{"formula": "fluorinated m-ZrO2(-111) with 18.0 F/nm²", "case": "reaction ZrBr* + F* + HBr(g) → ZrBr2* + HF(g) at a top Zr atom (originally bonded to already come out onto the surface, 6.4 Å from its site, and has 6 F), for a reconstructed variant of the surface, lateral cell area 1.33 nm²", "xc": "r2SCAN+rVV10", "remark": "not checked against measurements; a state may be metastable; the surface has many rebuilt forms, and lower ones may exist; the surface is metastable, as it has a lower form", "reaction energy for uptake of the ligand [eV]": 0.23}
{"formula": "(0001) LaF3", "case": "reaction La* + F* + SiI4(g) → LaI* + SiFI3(g) at a top La atom (originally bonded to 9 F), 1.33 nm^2 surface supercell", "xc": "RPBE//r2SCAN+rVV10", "remark": "not checked against measurements", "reaction energy for uptake of the ligand [eV]": -0.30}
{"formula": "a-AlOF", "case": "reaction AlH2* + F* + SiH4(g) → AlH3* + SiH3F(g) at a top Al atom (originally bonded to 4 F and 2 O), for a reconstructed variant of the surface, lateral cell area 1.39 nm²", "xc": "RPBE//r2SCAN+rVV10", "remark": "not checked against measurements; a state may be metastable; one site of one small amorphous model", "reaction energy for uptake of the ligand [eV]": 1.88}
{"formula": "α-AlF3(01-12) with a single AlF3 ad-unit", "case": "reaction AlBr2* + F* + SiBr4(g) → AlBr3* + SiFBr3(g) at the added Al atom (originally bonded to 5 F), 1.92 nm^2 surface supercell", "xc": "r2SCAN+rVV10", "remark": "not checked against measurements; a state may be metastable", "reaction energy for uptake of the ligand [eV]": -0.02}
{"formula": "(01-12) InF3", "case": "reaction In* + F* + H(Me2amd)(g) → In(Me2amd)* + HF(g) (Me2amd = N,N'-dimethylacetamidinate) at a top In atom (originally bonded to 6 F), 1.17 nm^2 surface supercell", "xc": "RPBE//r2SCAN+rVV10", "remark": "not checked against measurements", "reaction energy for uptake of the ligand [eV]": 0.12}
{"formula": "clean β-Ga2O3(010)", "case": "reaction Ga* + Hacac(g) → Ga(acac)* + H* (on O) at a top Ga atom (originally bonded to 3 O), 1.37 nm^2 surface supercell", "xc": "HSE06-D3(BJ)//r2SCAN+rVV10", "remark": "not checked against measurements; the surface is metastable, as it has a lower form", "reaction energy for uptake of the ligand [eV]": -3.24}
{"formula": "(10-14) NiCl2", "case": "reaction Ni* + Cl* + H2(g) → NiH* + HCl(g) at a top Ni atom (originally bonded to 5 Cl), 1.44 nm^2 surface supercell", "xc": "RPBE//r2SCAN+rVV10", "remark": "not checked against measurements; a state may be metastable", "reaction energy for uptake of the ligand [eV]": 1.16}
{"formula": "a-GaF3", "case": "reaction Ga(acac)* + F* + Hacac(g) → Ga(acac)2* + HF(g) at a top Ga atom (originally bonded to 5 F), 1.39 nm^2 surface supercell", "xc": "RPBE//r2SCAN+rVV10", "remark": "not checked against measurements; a state may be metastable; one site of one small amorphous model", "reaction energy for uptake of the ligand [eV]": 1.16}
{"formula": "fluorinated (110) surface of rutile SnO2 bearing 9.3 F atoms per nm²", "case": "reaction Sn* + F* + SiCl4(g) → SnCl* + SiFCl3(g) at a top Sn atom (originally bonded to 5 O and 1 F), 1.29 nm^2 surface supercell", "xc": "HSE06-D3(BJ)//r2SCAN+rVV10", "remark": "not checked against measurements; sensitive to the slab's thickness", "reaction energy for uptake of the ligand [eV]": -0.81}
{"formula": "fluorinated m-ZrO2(-111) with 18.0 F/nm²", "case": "reaction Zr* + F* + SiCl4(g) → ZrCl* + SiFCl3(g) at a top Zr atom (originally bonded to already come out onto the surface, 6.4 Å from its site, and has 6 F), for a reconstructed variant of the surface, lateral cell area 1.33 nm²", "xc": "rev-vdW-DF2//r2SCAN+rVV10", "remark": "not checked against measurements; the surface has many rebuilt forms, and lower ones may exist; the surface is metastable, as it has a lower form", "reaction energy for uptake of the ligand [eV]": -0.22}
{"formula": "(-111) surface of β-ZrF4", "case": "reaction Zr(acac)3* + F* + Hacac(g) → Zr(acac)4* + HF(g) at a top Zr atom (originally bonded to 6 F), 1.80 nm^2 surface supercell", "xc": "r2SCAN+rVV10", "remark": "not checked against measurements; a state may be metastable", "reaction energy for uptake of the ligand [eV]": 0.46}
{"formula": "β-ZrF4(100) with one ZrF4 adunit", "case": "reaction Zr(hfac)3* + F* + Hhfac(g) → Zr(hfac)4* + HF(g) at the added Zr atom (originally bonded to 6 F), 1.54 nm^2 surface supercell", "xc": "RPBE//r2SCAN+rVV10", "remark": "not checked against measurements; a state may be metastable; crowded by its periodic images", "reaction energy for uptake of the ligand [eV]": 1.89}
{"formula": "(100) HfF4", "case": "reaction Hf* + THF(g) → Hf(THF)* at a top Hf atom (originally bonded to 6 F), 1.52 nm^2 surface supercell", "xc": "rev-vdW-DF2//r2SCAN+rVV10", "remark": "not checked against measurements", "reaction energy for uptake of the ligand [eV]": -1.48}
{"formula": "(10-14) FeCl2", "case": "reaction Fe* + CO(g) → Fe(CO)* at a top Fe atom (originally bonded to 5 Cl), 1.50 nm^2 surface supercell", "xc": "rev-vdW-DF2//r2SCAN+rVV10", "remark": "not checked against measurements; another spin state is close in energy; its electronic state is in doubt", "reaction energy for uptake of the ligand [eV]": -0.55}
{"formula": "(100) surface of δ-ZnCl2", "case": "reaction Zn(NMe3)* + NMe3(g) → Zn(NMe3)2* at a top Zn atom (originally bonded to 4 Cl), 1.82 nm^2 surface supercell", "xc": "HSE06-D3(BJ)//r2SCAN+rVV10", "remark": "not checked against measurements; a state may be metastable; includes a rearrangement of the surface", "reaction energy for uptake of the ligand [eV]": -0.22}
{"formula": "bare MgO(100)", "case": "reaction Mg(CF3COO)* + CF3COOH(g) → Mg(CF3COO)2* + H* (on O) at a top Mg atom (originally bonded to 5 O), 1.41 nm² cell", "xc": "r2SCAN+rVV10", "remark": "not checked against measurements; a state may be metastable", "reaction energy for uptake of the ligand [eV]": -1.15}